First-principles data

| Crystal | Functional | Remark | Computed bandgap energy with band tails omitted [eV] |
|---|---|---|---|
| amorphous Sb₁₆Se₁₇.₆S₆₆.₄ (at.%) | r2SCAN+D3 | a learned potential made the glass; the network and its density may be an artifact of the potential | 1.935 |
| amorphous Si₁₁Sb₁₈S₇₁ (at.%) | r2SCAN+D3 | a learned potential made the glass; the network and its density may be an artifact of the potential | 2.314 |